First-principles data

r2SCAN+rVV10, with faces that a learned potential relaxed and DFT didn't predicts that Br12NiSc7 (R-3) has an energy of formation of a 5 nm nanocrystal based on surface slabs optimised with an ML potential instead of DFT of -1.627 eV per atom.
r2SCAN (on a learned potential's structures, which DFT didn't relax again where its forces were small, with any size correction from that potential's own relaxations) gives CaGd2O4 (Pnma) an E_m (H_i, 3D) of 1.013 eV.
r²SCAN predicts that NaBaRhH6 (F-43m) has a calculated E_gap of 3.4 eV.
r²SCAN predicts that B2CoFe2 (P4/mbm) has a heat of formation of -0.2 eV per atom.
r²SCAN predicts that a dilute solid solution of silver in Hf4N5Sc (R-3m) has an Ag solution energy E_sol of 2.17 eV, a dissolution energy of silver at saturation of 2.17 eV and a ΔV per Ag atom of 3.5 Å³.
r²SCAN predicts that Bi2MgMnO6 (P21/c) has a bulk elastic modulus of 126 GPa.
derived from HSE06, and from the study of self-trapping (r2SCAN, with the carrier's self-interaction removed), with any spin-orbit correction gives ordered Sn0.5Ge0.5O2 (P2/c) a calculated energy gap, corrected for any spin-orbit coupling, minus the depth of the self-trapped hole (STH) state measured from the VBM of 1.85 eV.
HSE06 predicts that AlErO3 (Pnma) has a mean atomic volume of 10 Å^3/atom.
r²SCAN gives the (001) surface of Zr3P (P42/n) a work function of 3.8 eV.
HSE06 predicts that Gd2Zr2O7 (Fd-3m) has a calculated minimum direct band gap of 4.79 eV, a crystallographic density D_x of 6.87 g/cm³ and an energy relative to competing phases of 15 meV atom⁻¹.
r²SCAN gives Th4Ru7Ge6 (Im-3m) a heat of formation of -0.7 eV per atom.
r2SCAN+rVV10 predicts that a (100) slab of Ga3Sc5 (I4/mcm) has a surface energy σ of 1.6 J/m^2.
a hydrogen-like model (on r2SCAN's band mass) gives silicon-site phosphorus in Ga2SiTe (I-42d) (remark: a hydrogen-like estimate) a HSE06 trap depth of the deepest defect level, relative to the nearest band edge of 0.01 eV and a phosphorus donor binding energy below the conduction band edge with the HSE06 hybrid functional of 0.01 eV.
r²SCAN predicts that Co4FeGa (P3m1) has a crystallographic density D_x of 8.74 g/cm³, an energy relative to competing phases of 36 meV atom⁻¹, an E_coh of 4.54 eV per atom and a total DOS at the Fermi energy of 0.68 per eV per atom.
RPA on RPBE's orbitals, for r2SCAN+rVV10's lowest face predicts that half-Heusler LiMgP (F-43m) has a RPA surface energy of 0.91 J/m^2.
the study of doping limits (r2SCAN, against HSE06's band edges) predicts that CaMg2N2 (P-3m1) has an upper limit of the Fermi level under n-type doping, measured down from the CBM of 0.34 eV and a p-type doping limit above the VBM of 0.20 eV.
r²SCAN predicts that HfOs (Pm-3m) has a bulk elastic modulus of 236 GPa.
r²SCAN predicts that a dilute Ir solute in Co25Ru4 (I-43m) has an Ir solution energy E_sol of -0.31 eV, a dissolution energy of iridium at saturation of -0.08 eV and a ΔV per Ir atom of 0.1 Å³.
r²SCAN predicts that melilite-type Ba2Ge2O7Zn has a bulk elastic modulus of 84 GPa.
r²SCAN gives S2Zr (P-3m1) (temperature: 300, carriers: electrons, doping: 19) an n-type power factor anisotropy at 300 K (AMSET, best-axis peak over worst-axis value at the same doping) of 5.2, a maximum n-type thermoelectric figure of merit at 300 K for an assumed κ_L of 0.54, an electron deformation potential of 3.5 eV and an electronic contribution to the dielectric constant as entered in AMSET of 8.1.
r²SCAN gives Ni2TiO4 (Cmmm) a rigidity modulus of 76 GPa and a Young's modulus of 194 GPa.
r²SCAN predicts that Mg3AuCd2 (Cmmm) has a heat of formation of -0.3 eV per atom.
the study of a defect (r2SCAN, against HSE06's band edges) gives interstitial H in Si(CN2)2 (Pn-3m) a mid-gap defect formation energy in the most favourable chemical-potential limit of 1.75 eV.
the RPA on formation and cohesion (on r2SCAN's orbitals) gives C54-Si2Ti an E_coh (RPA) of 4.97 eV per atom.
r²SCAN gives CoGdMg2 (Cmcm) a bulk elastic modulus of 51 GPa.
r²SCAN gives the (310) surface of Sc3AuN (Pm-3m) a surface energy σ of 1.6 J/m^2.
HSE06 predicts that Co2S3Sn3 (R-3) has a calculated E_gap of 1.0 eV.
HSE06 predicts that double perovskite AlNbO6Sr2 has a calculated minimum direct band gap of 4.52 eV.
r2SCAN+rVV10 predicts that ordered CdSn0.5Si0.5P2 (I-4) has a net magnetization of 0.0 Bohr magnetons per atom.
r²SCAN predicts that elpasolite Cs2F6NaSm has a heat of formation of -3.6 eV per atom.
an optimally tuned hybrid gives B3Na (P4/mbm) a calculated E_gap of 2.0 eV.
r2SCAN with independent particles and HSE06's gap, at long wavelengths gives Ba3O9Sc4 (R-3) (gap: HSE06, wavelength: 589, thickness: 500) an index of refraction n(λ → ∞) at the independent-particle level of 2.00 and an IPA birefringence Δn(0) in the static limit of 0.056.